pristine molybdenum (110) substrate, O atom (bonded to C and Hf) of intact adsorbed Hf(OMe)4, adsorption density 0.89 nm⁻² | RPBE ΔSCF on r2SCAN+rVV10 geometries (remark: its lab check passed, but had no case like this; the hole is probably overscreened in this small cell) | BE(O 1s) relative to the Fermi edge with single-line experimental calibration: 531.53 eV
gas-phase HfF4(AsH3) fragmenting into HfF3(AsH3) and atomic fluorine | PBE0-D3(BJ)//ωB97X-D3(BJ) (remark: not checked against measurements) | energy required to break the bond at T = 0 K: 6.79 eV
slab of Si(110) whose top-layer atoms are each capped with one H, etch step (*Si)(*SiH)2SiF + HF(g) + H2O(g) → (*SiH)2SiF2 + *SiH + H2O(g) (HF breaking the Si-Si back bond, with H2O as the proton's relay), cell area 1.25 nm² | RPBE//r2SCAN+rVV10 (remark: not checked against measurements) | E_coads (both molecules before reaction, negative when bound): -0.38 eV | relative energy of the separated products (separated reactants = 0): -0.65 eV | reaction energy before product desorption (relative to isolated reactants): -0.66 eV | desorption energy of the gas-phase product: 0.01 eV
amorphous InGaZnO4 (a-InGaZnO4), O atom (bonded to 1 In and 2 Ga; 3.49 Å from the defect) at an O vacancy holding one H (charge -1; as H on metal; the missing O was bonded to 2 Ga and 1 Zn; nearest metals Ga at 1.9 Å, Zn at 2.5 Å, Ga at 2.9 Å, Ga at 3.1 Å and In at 3.6 Å) | DFT (r2SCAN) (remark: not checked against measurements; a learned potential made the glass; metals trap two of the electrons, and in HSE06 such forms are almost never as stable as charge +1; includes a lasting rearrangement of the glass; without the cell's charged background, about 0.2 eV higher per unit of positive charge; with the core hole its sign may differ) | O 1s XPS binding energy shift (initial-state approximation) referenced to the mean of all O sites in the defect-free film: -0.26 eV | O 1s binding energy shift without final-state effects, relative to the same atom in the absence of the defect: -0.06 eV
orthorhombic Al2Ti in Cmmm, No. 65, Al_i center, Al-Al dumbbell centred on Al site, approx. ⟨001⟩ orientation, setting with a shorter than b | PBEsol + dilute-defect thermodynamics (remark: not checked against measurements) | effective formation energy at 300 °C in the stoichiometric crystal: 3.96 eV | effective defect formation energy E_f,eff from the local Arrhenius slope of concentration at 300 °C, off-stoichiometric with 0.2 at.% excess Al: 3.59 eV | effective defect formation energy E_f,eff from the local Arrhenius slope of concentration at 300 °C, off-stoichiometric with 0.2 at.% excess Ti: 4.33 eV
SiH3/Cu(111), clean surface, 1.14 intact molecules per nm² | r2SCAN+rVV10 | shortest bond length between an Si atom of the adsorbate and an Cu atom of the surface: 2.40 Å | shortest bond length between an H atom of the adsorbate and an Cu atom of the surface: 1.77 Å | largest Δr(Si–H) upon adsorption: 0.096 Å
OH-terminated amorphous SiO2 (4.1 OH nm⁻²), reaction O-[C5H13O2Si]* + Hf(NMe2)4 → O-Hf(NMe2)3* + [C5H13O2Si]NMe2 (Hf(NMe2)4 = tetrakis(dimethylamido)hafnium) at a full inhibitor layer of trimethoxy(propyl)silane (bound by Si(nPr)(OMe)3 + H* → SiC5H13O2* + CH4O; 2.8 per nm²), A = 1.45 nm², P = 10 Pa | transition-state theory on HSE06-D3(BJ)//r2SCAN+rVV10 (remark: not checked against measurements; one patch of a glass that a learned potential made; the slab has a lower form; with estimated vibrations) | log10 of the rate constant from the adsorbed state in s⁻¹ at 250 °C: -19.7
clean (110) surface of tungsten, MoOCl4 adsorbed on a full inhibitor layer of acetic acid (bound by AcOH → C2H3O2* + ½ H2; 7.4 per nm²), less one molecule per cell,, A = 1.48 nm², P = 10 Pa | transition-state theory on optB88-vdW//r2SCAN+rVV10 (remark: not checked against measurements; each molecule is taken to wait as the bound ion; the adsorbed precursor is ionized, so this holds only at about one per cell; with estimated vibrations) | common logarithm of the fraction of sites occupied by the intact molecule at equilibrium at 400 °C, disregarding reactions: 0.0
MoI2* + H* → MoI* + HI* on Si-terminated Mo3Si(110) | r2SCAN+rVV10//rev-vdW-DF2 (remark: this method puts whole depositions too far uphill) | energy of reaction with all species adsorbed separately: 1.54 eV
HCl on the clean bixbyite In2O3(111) surface, 0.56 intact molecules per nm² | r2SCAN+rVV10 (remark: at best metastable, as a reacted form is lower in r2SCAN+rVV10) | d_min(Cl_ads···In_surf), nonbonded: 3.18 Å | largest Δr(Cl–H) upon adsorption: 0.007 Å
amorphous In-Zn-O with In:Zn = 2:1, O atom (bonded to 3 In; 3.85 Å from the defect) at an O vacancy (charge 0; the missing O was bonded to 3 In; nearest metals In at 1.4 Å, In at 2.1 Å, In at 2.4 Å, In at 3.3 Å and In at 3.3 Å) | DFT (r2SCAN) (remark: not checked against measurements; a learned potential made the glass; with the core hole its sign may differ) | O 1s XPS binding energy shift (initial-state approximation) referenced to the mean of all O sites in the defect-free film: -0.20 eV | O 1s binding energy shift without final-state effects, relative to the same atom in the absence of the defect: -0.06 eV
AlHMe2 adsorbed on fluorinated monoclinic HfO2(-111), with 18.3 F per nm², 0.76 intact molecules per nm² | r2SCAN+rVV10 (remark: the surface is metastable, as it has a lower form; at best metastable, as a reacted form is lower in r2SCAN+rVV10; a bond of the surface opens) | net QTAIM charge of the adsorbate: 0.24 e | E_vac(after adsorption) − E_vac(before adsorption): -0.09 eV
HfI4 on am-Al2O3 with a surface OH concentration of 7.2×10¹⁴ cm⁻², 0.90 intact molecules per nm² | rev-vdW-DF2//r2SCAN+rVV10 (remark: not checked against measurements; one small patch, and a learned potential made the glass; the surface is metastable, as it has a lower form; a bond of the surface opens) | adsorption energy (negative if bound): -1.84 eV
gas-phase dissociative ionization e⁻ + Rh(hfac)(C2H4) → Rh(hfac) + C2H4⁺ + 2 e⁻, hfac: hexafluoroacetylacetonato | ωB97M-V//ωB97X-D3(BJ) (remark: not checked against measurements; a ground state's spin is unsure) | thermodynamic energy threshold E_thr at 0 K: 11.90 eV
reaction acac* → CH3C(CH)O* + CH3CO* on Ru(10-15), acac: acetylacetonate | rev-vdW-DF2 | dTS(C–C) of the breaking bond: 1.89 Å | modulus of the imaginary harmonic frequency of the transition structure on a rigid slab: 376 cm-1 | total net Bader charge of the adsorbed species in the TS geometry: -0.84 e | ΔE_ZPE‡ for the forward reaction: -0.06 eV
Ag in Fm-3m, In-Pd pair (In on Ag's site and Pd on Ag's site), 108-site supercell | DFT (r2SCAN) | In–Pd interatomic distance (most energetically favourable geometry identified): 2.79 Å